Simulation summary

pristine (-111) facet of m-HfO₂, Hf atom (in C4H12HfN2; bonded to 2 N, and to 3 O of the surface) of the adsorbed product of the step Hf(NMe2)3* → Hf(NMe2)2* + NMe2* (earlier: Hf(NMe2)4 dissociates at its bond to NMe2), coverage 0.76 per nm² | PBEsol ΔSCF on r2SCAN+rVV10 geometries (remark: its lab check passed, but had no case like this; the product may have lower forms; less sure for a transition metal in a compound) | ΔE_B(Hf 4f7/2) relative to the substrate line -0.70 eV